DFT results

Formula, Space group, Method, dip position in the reflection spectrum [nm], Reflectivity at the dip [%]
hexagonal LaSr2Ge6, P6/mmm, r2SCAN, 700, 51
tetragonal In2AuBa4, I4/mmm, r2SCAN, 530, 46
CaRh3Sn2, P6/mmm, r2SCAN, 390, 35
Ni2BiTe, P-6m2, r2SCAN, 490, 45
Ti2NiB2, P4/mbm, r2SCAN, 660, 47
monoclinic La6P3OS2, C2/m, r2SCAN+rVV10, 730, 4
cubic Zn4MgSc, F-43m, r2SCAN, 570, 65
tetragonal YSbS, I4/mmm, r2SCAN, 570, 33
orthorhombic Ga3ZnMg2, Fmmm, r2SCAN, 410, 65
orthorhombic RhTiZr, Imma, r2SCAN, 420, 51
cubic GaPdCoMn, F-43m, r2SCAN, 430, 39
Sc4NiIn12, Im-3m, r2SCAN, 390, 56
TiFe2Ni, P4/mmm, r2SCAN, 420, 53
tetragonal SnYTe, P4/nmm, r2SCAN+rVV10, 520, 28
hexagonal AuTi4SiC2, P-6m2, r2SCAN, 400, 43
rhombohedral ZrInSeS, R3m, r2SCAN, 700, 17
tetragonal RhFe4, I4/m, r2SCAN, 400, 51
cubic AuNiSc2, Fm-3m, r2SCAN, 400, 29
orthorhombic ZnCu2La3, Cmmm, r2SCAN, 670, 54
tetragonal Pt6VTa, P4/mmm, r2SCAN, 740, 54
ErMo6Se8, R-3, r2SCAN, 400, 41
tetragonal Zn4Ag4Mg, I4/mmm, r2SCAN, 470, 70
tetragonal RhCoCr2, I4/mmm, r2SCAN, 490, 57
cubic RuMnNbSi, F-43m, r2SCAN, 410, 54